Simulation summary

bare Mo(110), surface Mo atom (bonded to 10 Mo, and to Ti of the adsorbate; level with the adsorbate-free surface's top heavy atom; one of 2 alike) beside the adsorbed product of the step Ti(NMe2)4 → Ti(NMe2)3* + NMe2*, coverage 0.89 per nm²
functional: PBEsol ΔSCF on r2SCAN+rVV10 geometries
remark: its lab check passed, but had no case like this; the product may have lower forms
core-level Mo 3d5/2 binding energy (from the Fermi level, calibrated to one measured line): 227.57 eV
core-level Mo 3d5/2 binding-energy shift (relative to the substrate's own line): -0.33 eV